First-principles data

compound  method  d_min(C–Rh), adsorbate C to surface Rh [Å]  adsorbate C–C bond length [Å]
C2(ads) on Rh(211)  rev-vdW-DF2  1.95  1.37